Simulation summary

| compound | symmetry | theory | density of states within about 0.4 eV of the Fermi level [states/eV per atom] | spin polarisation near the Fermi level [%] | largest spin moment on one atom [μB] |
|---|---|---|---|---|---|
| 1T-VSe2 | P-3m1 | TM | 0.703 | 54.79 | 1.105 |